Calculated properties

Compound  Case  Functional  Remark  Stable charge state at the VBM of amorphous InGaZnO4 [e]  q at EF = E_CBM of amorphous InGaZnO4 [e]
N_O point defect close to the interface of amorphous SiO2 on amorphous InGaZnO4  z = 2.5 Å into a-InGaZnO4 (z = 0 at interface 1), bonding neighbors: 1 Ga, 1 In, 1 Zn  HISS  one site in one model; shallow levels aren't counted; includes a wider rearrangement of the stack; a more oxidized form may be more stable; its depth differs with its charge  5  -1
nitrogen substituting for oxygen together with added hydrogen near the amorphous Al2O3/amorphous InGaZnO4 interface  distance from interface 1 into the amorphous Al2O3: 2.7 Å  r2SCAN  one site in one model; shallow levels aren't counted; the passivant doesn't stay bonded at the defect; includes a wider rearrangement of the stack; a more oxidized form may be more stable; its depth differs with its charge  6  0.00
interstitial O near the interface of amorphous HfO2 on amorphous InGaZnO4  6.9 Å into the amorphous InGaZnO4 from interface 2, bonded to 1 In + 1 O + 1 Zn at charge 0, bonded to 1 Ga + 3 Zn at charge -2  r2SCAN  one site in one model; shallow levels aren't counted; includes a wider rearrangement of the stack; the defect moves or rebonds away from this site; its depth differs with its charge  0.00  -2